benzotriazole adsorbed on bare Rh(111), coverage 1.01 per nm², intact by rev-vdW-DF2 → shortest bond from adsorbate N to surface Rh 2.06 Å